DFT results

Calculations on BaTiSe2H2 (space group Pmm2) with PET-OMat-S (machine-learned potential) yield a V/N of 17 Å³/atom.

With GFN1-xTB (tight binding), we obtain for SiGe (space group Imm2) a polycrystalline shear wave velocity of 3.293 km/s and a Θ_D (elastic) of 383.4 K.